First-principles data

- Al2O3 (space group R-3c), corundum prototype, shear system (0001)[-1100], all other strains free to relax: DFT (r2SCAN) (remark: not checked against measurements; approximate; only a few wavevectors were tested) true stress at the first instability (by a soft phonon) 22.8 GPa, engineering shear strain at the first instability 19.5 %
- initially clean Mo(110) after adsorption of 3.6 Cl atoms per nm², A = 0.84 nm² per surface cell: r²SCAN+rVV10 (remark: from a provisional projection) mean ICOHP of the intact back bonds to Mo before the modification (surface Mo bonded to 1 Cl of the added atoms) -2.27 eV, mean ICOHP of the intact back bonds to Mo after the modification (surface Mo bonded to 1 Cl of the added atoms) -2.16 eV
- Ge-I, H interstitial (H_i), in the q = +1 charge state: hybrid DFT (HSE06) distance from H to Ge (the 2 nearest Ge) 1.66 Å, distance from H to Ge (the 3rd to 8th nearest Ge) 3.19 Å
- a-InGaZnO4:H_i, sample #3 (168 atoms), Fermi level at the CBM, relative to ½H2: HSE06 (relaxed in HSE06) (remark: a learned potential made the glass; not checked against measurements) formation energy at the most stable site (charge +1) -1.33 eV, formation energy at the most stable site (charge -1, counting only the hydride at -1) 0.46 eV
- clean RuAl(110) slab, surface Ru atom (bonded to H, 6 Al and 4 Ru; level with the adsorbate-free surface's top heavy atom; one of 4 alike) beside reacted Si2H6 (split into 2 × SiH (on Ru) and 4 × H (on Ru)), θ = 1.00 nm⁻²: RPBE ΔSCF on r²SCAN+rVV10 geometries (remark: its lab check passed, but had no case like this; other products may be lower) core-level Ru 3d5/2 binding-energy shift (relative to the substrate's own line) -0.04 eV
- AlI3 adsorbed on Al-terminated Al3Ti(110): optB88-vdW//rev-vdW-DF2 (remark: the same calculation in rev-vdW-DF2 missed its lab check; some starts fell apart, so it may be short-lived) adsorption energy (negative if bound) -2.38 eV, formation energy (against Al(s), HI(g) and H2(g)) -5.33 eV
- α-Ga2O3, O-site N (N_O), charge state -1, free-carrier scattering neglected, defect concentration 1 × 10²⁰ cm⁻³, directionally averaged: r²SCAN + T-matrix and Boltzmann transport (remark: this method missed its lab check on dopants that give free carriers) lattice thermal conductivity at 300 K (with only the defect's mass change) 16.3 W/(m K)
- a-In-Ga-O (cation ratio In:Ga = 1:1), O atom (bonded to 3 In and 1 Ga at 1.89 to 2.30 Å), non-defective cell, melt-quench realization 3: LAK on r²SCAN geometries (remark: such values missed their lab check; a learned potential made the glass) quadrupole coupling C_Q of ¹⁷O 2.36 MHz
- HfRuP (space group P-62m), (0001) single crystal, transport along [11-20], fully diffuse surface scattering (p = 0): PBEsol + a Boltzmann size-effect model (remark: not checked against measurements; its bulk resistivity comes from a calculation that missed its lab check; the lattice has imaginary phonons at 295 K in one or more functionals; the mean free path is too short for Boltzmann transport to be reliable) square-wire resistivity at 295 K (5 nm wide) 503 μΩ cm, square-wire resistivity at 295 K (10 nm wide) 462 μΩ cm, square-wire resistivity at 295 K (20 nm wide) 442 μΩ cm
- gaseous ScBr3⁺, doublet, cation of: scandium tribromide: ωB97X-D3(BJ) Hirshfeld charge on the Sc atom 0.81 e, least positive Hirshfeld charge on one Br atom -0.04 e, most positive Hirshfeld charge on one Br atom 0.12 e, Hirshfeld spin population on the Sc atom 0.00, lowest Hirshfeld spin population on one Br atom 0.01, highest Hirshfeld spin population on one Br atom 0.50
- OH-terminated amorphous SiO2 (4.1 OH nm⁻²), reaction O-H* + HfCl4 → O-HfCl3* + HCl at a full inhibitor layer of 1,2,4-triazole (bound by triazole + OH* → C2H2N3* + H2O; 3.4 per nm²), less one molecule per cell,, slab cell with a surface area of 1.45 nm²: optB88-vdW//r²SCAN+rVV10 (remark: not checked against measurements; one patch of a glass that a learned potential made; the slab has a lower form) transition-state energy (relative to the separated reactants) -0.92 eV, activation barrier (from the adsorbed state) 0.73 eV, shift of the transition-state energy by the inhibitor (inhibited less uninhibited surface, each at its best site) -0.23 eV, reaction energy (from the separated reactants to the adsorbed products) -1.57 eV, reaction energy (from the separated reactants to the separated products) -1.05 eV
- gaseous TiFCl2, name: dichlorofluorotitanium: ωB97M-V//ωB97X-D3(BJ) change in the cation's energy on relaxing from the neutral's geometry -0.32 eV, change in the anion's energy on relaxing from the neutral's geometry -0.40 eV
- an adlayer of Cp on Co/Si-terminated CoSi(100), 1.56 nm² cell: rev-vdW-DF2 (remark: not checked against measurements) mean formation energy per adsorbate (5.1 per nm², against CH4(g) and H2(g)) 5.93 eV
- gas-phase ion-pair dissociation e⁻ + CF3CF=CH2 → CF3CCH2⁺ + F⁻ + e⁻, parent molecule: 2,3,3,3-tetrafluoropropene: ωB97M-V//ωB97X-D3(BJ) (remark: not checked against measurements) thermochemical threshold energy at 0 K 11.10 eV
- borophosphosilicate glass (Si28B6P4O75, B:P:Si = 3:2:14), reaction P=O + HF → P(F)-OH of one molecule with one P=O bond, at one 1.45 Å bond picked as typical, with the attacked P bonded to O at 1.45, O at 1.54, O at 1.57 and O at 1.60 Å, and the double bond's O to 1 P, with the molecule beside it, before it reacts: r²SCAN+rVV10 (remark: the glass is a bond-switching model) distance from the attacked P to the double bond's O 1.47 Å, distance from the attacked P to the molecule's F 2.85 Å, distance from the molecule's F to the transferred H 0.96 Å, distance from the double bond's O to the transferred H 1.70 Å
- N,N'-dimethylacetamidinate transfer from adsorbed Al(N(CH3)2)(Me-amd) to the Al/Sc-terminated Al3Sc(111) surface leaving adsorbed Al(N(CH3)2), Me-amd: N,N'-dimethylacetamidinate: rev-vdW-DF2 (remark: this method missed its lab check; DFT didn't follow the whole path) activation barrier from the adsorbed reactant 0.95 eV
- pair of neutral N and Mg atoms in vacuum, lowest state found, referenced to the free atoms: scalar-relativistic CCSD(T) (remark: not checked against measurements) interaction energy (0.07 Å apart) 10908.0 eV, interaction energy (0.1 Å apart) 6479.8 eV, interaction energy (0.125 Å apart) 4547.8 eV, interaction energy (0.15 Å apart) 3354.2 eV, interaction energy (0.2 Å apart) 2034.0 eV, interaction energy (0.25 Å apart) 1341.8 eV
- an isolated pair of neutral Ti and Nb atoms, lowest electronic state found, relative to the separate atoms: scalar-relativistic Hartree-Fock (remark: not checked against measurements) interaction energy (0.6 Å apart) 886.9 eV, interaction energy (0.7 Å apart) 527.8 eV, interaction energy (0.8 Å apart) 311.3 eV, interaction energy (0.9 Å apart) 186.9 eV, interaction energy (1 Å apart) 116.7 eV, interaction energy (1.1 Å apart) 73.56 eV
- interstitial O in amorphous In-Ga-Zn oxide (In:Ga:Zn = 1:4:1), at a site where it rests at charge 0 as a peroxide ion, with O bonded to Ga at 2.06 Å, In at 2.26 Å, Zn at 2.29 Å, and O bonded to Ga at 1.97 Å, In at 2.17 Å, Fermi level at the conduction band minimum, against ½O2: HSE06 (relaxed in HSE06) (remark: a learned potential made the glass; not checked against measurements, and a related check on crystals missed; one site in one model) formation energy (charge 0) 1.13 eV, formation energy (charge -1) 0.62 eV, formation energy (charge -2) -1.19 eV
- clean Cu(111) surface, F atom (bonded to 3 Cu of the surface; one of 3 alike) of reacted BrF3 (split into Br (on Cu) and 3 × F (on Cu)), θ = 1.14 nm⁻²: PBEsol ΔSCF on r²SCAN+rVV10 geometries (remark: not checked against measurements; other products may be lower) core-level F 1s binding-energy shift (relative to F bonded to Br in gaseous BrF3, the mean over its unlike such atoms, after adding the adsorbate-free surface's work function) -4.55 eV
- the reaction W(CH3)3(CH)* → W(CH3)2(CH)* + CH3* on W(110): optB88-vdW//rev-vdW-DF2 (remark: this method puts whole depositions too far uphill) reaction energy (each species adsorbed separately) -0.71 eV
- single Ti adatom on free-standing pristine monolayer 1H-WSe2 under 6% biaxial tensile strain, at the site where it adsorbs: r²SCAN+rVV10 (remark: this method missed its lab check) distance from the sheet's mid-plane 2.99 Å
- bare Ru(0001), surface Ru atom (bonded to H and 9 Ru; level with the adsorbate-free surface's top heavy atom; one of 2 alike) beside the adsorbed product of the step RuCp2 → C10H9Ru* + H* (RuCp2 dissociates at a C-H bond of a ring), coverage 0.99 per nm²: r²SCAN on r²SCAN+rVV10 geometries (remark: the product may have lower forms) Bader charge of Ru (ground state) 0.00 e, Bader charge of Ru (with the core hole, counting its charge) -0.28 e
- cubic zinc-blende AlN with 12.5% of the cations substituted by B and 12.5% by Y, fully relaxed, single Al36B6Y6N48 SQS: DFT (r2SCAN) (remark: not checked against measurements) lattice constant a 4.415 Å